Fe4CoPt3(100) surface (I4/mmm, #139), 3.8 Å thick film by r2SCAN -> workfunction 4.7 eV